DFT results

Q: What does r2SCAN+D4 give for alpha-PtO2 (space group P-3m1)?
A: The m*_DOS,e is 3.46 mₑ, the minimum energy separation to the next conduction band for states near the CBM is 1.28 eV, the lightest principal electron mass is 0.88 mₑ, the m*e along the heaviest axis is 1.36 mₑ, the vertical energy gap from the conduction band edge to the next band up is 1.50 eV and the DOS effective mass md* for holes is 10.43 mₑ.

Q: What does r2SCAN give for beta-Mg3As2 (space group P-3m1)?
A: The m*_DOS,e is 0.64 mₑ, the lightest principal electron mass is 0.25 mₑ, the m*e along the heaviest axis is 0.36 mₑ, the vertical energy gap from the conduction band edge to the next band up is 3.76 eV, the DOS effective mass md* for holes is 0.62 mₑ and the mh* along the lightest direction is 0.13 mₑ.

Q: What does r2SCAN give for MgSbS2Br (space group C2/m)?
A: The m*_DOS,e is 1.30 mₑ, the lightest principal electron mass is 0.21 mₑ, the m*e along the heaviest axis is 5.36 mₑ, the vertical energy gap from the conduction band edge to the next band up is 0.88 eV, the DOS effective mass md* for holes is 3.01 mₑ and the mh* along the lightest direction is 1.76 mₑ.

Task: estimate the r2SCAN result for CsBa2Ta3O10 (space group P4/mmm).
Answer: m*_DOS,e 0.86 mₑ, lightest principal electron mass 0.30 mₑ, vertical energy gap from the conduction band edge to the next band up 0.72 eV, DOS effective mass md* for holes 3.62 mₑ, mh* along the lightest direction 1.32 mₑ and separation ΔE between the top valence band and the next lower band at the hole band edge 0.00 eV

Q: What does r2SCAN+rVV10 give for α-PdCl2 (space group Pnnm)?
A: The m*_DOS,e is 2.17 mₑ, the lightest principal electron mass is 0.46 mₑ, the m*e along the heaviest axis is 6.42 mₑ, the vertical energy gap from the conduction band edge to the next band up is 0.60 eV, the DOS effective mass md* for holes is 3.26 mₑ and the mh* along the lightest direction is 1.67 mₑ.

Task: estimate the r2SCAN result for hexagonal La2O3.
Answer: m*_DOS,e 2.90 mₑ, lightest principal electron mass 1.22 mₑ, m*e along the heaviest axis 2.11 mₑ, vertical energy gap from the conduction band edge to the next band up 1.03 eV, DOS effective mass md* for holes 9.79 mₑ and mh* along the lightest direction 1.28 mₑ

Task: estimate the r2SCAN result for Zn2(SO4)S (space group P2_1).
Answer: m*_DOS,e 0.40 mₑ, lightest principal electron mass 0.26 mₑ, m*e along the heaviest axis 0.62 mₑ, vertical energy gap from the conduction band edge to the next band up 0.46 eV, DOS effective mass md* for holes 3.85 mₑ and mh* along the lightest direction 1.82 mₑ

Task: estimate the r2SCAN+rVV10 result for SrMg5SbAs3 (space group P3m1).
Answer: m*_DOS,e 1.63 mₑ, lightest principal electron mass 0.28 mₑ, m*e along the heaviest axis 1.24 mₑ, vertical energy gap from the conduction band edge to the next band up 0.58 eV, DOS effective mass md* for holes 1.90 mₑ and mh* along the lightest direction 0.51 mₑ

Task: estimate the r2SCAN+rVV10 result for VSbO5 (space group P2_1/m).
Answer: m*_DOS,e 7.07 mₑ, lightest principal electron mass 2.97 mₑ, m*e along the heaviest axis 19.36 mₑ, vertical energy gap from the conduction band edge to the next band up 0.16 eV, DOS effective mass md* for holes 10.31 mₑ and mh* along the lightest direction 2.19 mₑ

Q: What does r2SCAN give for CaLa2O3Te (space group C2/m)?
A: The m*_DOS,e is 3.08 mₑ, the lightest principal electron mass is 1.15 mₑ, the m*e along the heaviest axis is 4.15 mₑ, the vertical energy gap from the conduction band edge to the next band up is 0.60 eV, the DOS effective mass md* for holes is 2.06 mₑ and the mh* along the lightest direction is 0.20 mₑ.

Q: What does r2SCAN+rVV10 give for CsAu3Te2 (space group P-3m1)?
A: The m*_DOS,e is 0.61 mₑ, the lightest principal electron mass is 0.22 mₑ, the m*e along the heaviest axis is 0.32 mₑ, the vertical energy gap from the conduction band edge to the next band up is 1.04 eV, the DOS effective mass md* for holes is 4.32 mₑ and the mh* along the lightest direction is 0.85 mₑ.

Q: What does r2SCAN+rVV10 give for MgGeI4 (space group P2/m)?
A: The m*_DOS,e is 1.57 mₑ, the lightest principal electron mass is 0.27 mₑ, the m*e along the heaviest axis is 5.95 mₑ, the vertical energy gap from the conduction band edge to the next band up is 0.52 eV, the DOS effective mass md* for holes is 4.02 mₑ and the mh* along the lightest direction is 0.68 mₑ.

Q: What does r2SCAN give for Tl3BO3 (space group P6_3/m)?
A: The m*_DOS,e is 0.39 mₑ, the lightest principal electron mass is 0.35 mₑ, the m*e along the heaviest axis is 0.49 mₑ, the vertical energy gap from the conduction band edge to the next band up is 0.26 eV, the DOS effective mass md* for holes is 2.64 mₑ and the mh* along the lightest direction is 1.20 mₑ.

Task: estimate the r2SCAN+rVV10 result for Tl3(SeO3)F (space group R3m).
Answer: m*_DOS,e 0.34 mₑ, lightest principal electron mass 0.31 mₑ, m*e along the heaviest axis 0.38 mₑ, vertical energy gap from the conduction band edge to the next band up 0.95 eV, DOS effective mass md* for holes 4.77 mₑ and mh* along the lightest direction 0.60 mₑ

Task: estimate the r2SCAN result for La2O2Te (space group I4/mmm).
Answer: m*_DOS,e 4.04 mₑ, lightest principal electron mass 1.51 mₑ, m*e along the heaviest axis 3.12 mₑ, vertical energy gap from the conduction band edge to the next band up 0.11 eV, DOS effective mass md* for holes 3.34 mₑ and mh* along the lightest direction 0.42 mₑ

Q: What does r2SCAN give for Ba2MgTeO6 (space group Fm-3m)?
A: The m*_DOS,e is 0.37 mₑ, the lightest principal electron mass is 0.38 mₑ, the m*e along the heaviest axis is 0.38 mₑ, the vertical energy gap from the conduction band edge to the next band up is 2.80 eV, the DOS effective mass md* for holes is 7.01 mₑ and the mh* along the lightest direction is 2.12 mₑ.

Q: What does r2SCAN+rVV10 give for NaNbN2 (space group P6_3/mmc)?
A: The m*_DOS,e is 1.47 mₑ, the lightest principal electron mass is 0.61 mₑ, the m*e along the heaviest axis is 0.86 mₑ, the vertical energy gap from the conduction band edge to the next band up is 0.50 eV, the DOS effective mass md* for holes is 3.35 mₑ and the mh* along the lightest direction is 0.57 mₑ.

Q: What does r2SCAN+rVV10 give for Tl2HfCl6 (space group Fm-3m)?
A: The m*_DOS,e is 5.27 mₑ, the lightest principal electron mass is 2.13 mₑ, the m*e along the heaviest axis is 2.13 mₑ, the vertical energy gap from the conduction band edge to the next band up is 0.00 eV, the DOS effective mass md* for holes is 5.60 mₑ and the mh* along the lightest direction is 1.52 mₑ.

Q: What does r2SCAN give for AgFeSe2 (space group Pna21)?
A: The m*_DOS,e is 6.62 mₑ, the lightest principal electron mass is 2.61 mₑ, the m*e along the heaviest axis is 7.93 mₑ, the vertical energy gap from the conduction band edge to the next band up is 0.02 eV, the DOS effective mass md* for holes is 0.64 mₑ and the mh* along the lightest direction is 0.44 mₑ.

Task: estimate the r2SCAN result for BaSrGeO4 (space group Pnma).
Answer: m*_DOS,e 0.41 mₑ, lightest principal electron mass 0.41 mₑ, m*e along the heaviest axis 0.42 mₑ, vertical energy gap from the conduction band edge to the next band up 0.98 eV, DOS effective mass md* for holes 4.40 mₑ and mh* along the lightest direction 2.17 mₑ

Task: estimate the r2SCAN result for NaZnP (space group P63/mmc).
Answer: m*_DOS,e 0.43 mₑ, lightest principal electron mass 0.33 mₑ, m*e along the heaviest axis 0.34 mₑ, vertical energy gap from the conduction band edge to the next band up 0.63 eV, DOS effective mass md* for holes 1.19 mₑ and mh* along the lightest direction 0.30 mₑ

Q: What does r2SCAN give for LiBeSb (space group F-43m)?
A: The m*_DOS,e is 1.72 mₑ, the lightest principal electron mass is 0.42 mₑ, the m*e along the heaviest axis is 0.42 mₑ, the vertical energy gap from the conduction band edge to the next band up is 0.63 eV, the DOS effective mass md* for holes is 1.34 mₑ and the mh* along the lightest direction is 0.24 mₑ.

Task: estimate the r2SCAN result for Ag3CuS2 (space group Pmmn).
Answer: m*_DOS,e 0.708 mₑ, lightest principal electron mass 0.376 mₑ, m*e along the heaviest axis 0.725 mₑ, vertical energy gap from the conduction band edge to the next band up 0.96 eV, DOS effective mass md* for holes 0.799 mₑ and mh* along the lightest direction 0.265 mₑ

Task: estimate the r2SCAN+U result for MgAlCrO4 (space group Imma).
Answer: m*_DOS,e 1.88 mₑ, minimum energy separation to the next conduction band for states near the CBM 0.00 eV, lightest principal electron mass 1.15 mₑ, m*e along the heaviest axis 2.09 mₑ, vertical energy gap from the conduction band edge to the next band up 0.14 eV and DOS effective mass md* for holes 7.26 mₑ